Crystal & Symmetry & Functional & Remark & Result \\
\hline
Al$_{3}$Mn & P$\bar{3}$m1, trigonal & r2SCAN & the magnetic order is undecided & largest atomic moment 2.92 μB; magnetisation 0.06 T; size of the spin polarisation at Fermi level 3 %; lead of parallel spins over the best other order -19 meV per magnetic atom \\
MnZnSi$_{2}$O$_{6}$ & C2/c, monoclinic & r2SCANh & - & largest atomic moment 4.22 μB; magnetisation 0.00 T; lead of parallel spins over the best other order -1 meV per magnetic atom \\